DFT results

Task: estimate the Boltzmann transport with scattering in proportion to the density of states (r2SCAN's bands fitted to HSE06's, with spin-orbit coupling) result for tetragonal Zn5TeSe4 (I-4m2) (temperature: 600, bands: hse06, doping: 19).
Answer: Seebeck coefficient with 10¹⁹ electrons per cm³ at 600 K, with scattering in proportion to the density of states -100 μV/K and Seebeck coefficient with 10¹⁹ holes per cm³ at 600 K, with scattering in proportion to the density of states 254 μV/K

Task: estimate the scattering in proportion to the density of states in PBEsol result for orthorhombic AuK2Sb (Cmcm) (temperature: 600, doping: 19).
Answer: Seebeck coefficient with 10¹⁹ electrons per cm³ at 600 K, with scattering in proportion to the density of states -218 μV/K and Seebeck coefficient with 10¹⁹ holes per cm³ at 600 K, with scattering in proportion to the density of states 403 μV/K